| crystal | space group | system | method | result |
|---|---|---|---|---|
| χ-Co3W | - | sodium-for-tungsten substitution (NaW), 1/6 substitution | r²SCAN | electronic DOS in a window of about ±0.4 eV centered on the Fermi energy 0.836 states/eV per atom; spin polarization around the Fermi energy -44.09 %; net spin magnetisation per cell 10.45 μ_B; highest spin moment of any atom 0.864 μ_B |
| ZnNb3 | Pm-3n | neutral antisite zinc on the niobium sublattice (ZnNb), periodic cell with 32 atoms | r²SCAN | electronic DOS in a window of about ±0.4 eV centered on the Fermi energy 1.050 states/eV per atom |